rev-vdW-DF2 predicts that SnC8Si (P1) (P1 ordered phase, 80% dissimilar pairs) (remark: doubtful: it includes the strain energy of another functional's geometry) has an energy difference ΔE with respect to the Cm ordered configuration of 16.48 meV/atom.

SevenNet-0 (machine-learned potential) gives Nb4As3P (P1) (P1 ordered phase, 38% dissimilar pairs) an energy difference ΔE with respect to the Cm ordered configuration of -0.341 meV/atom.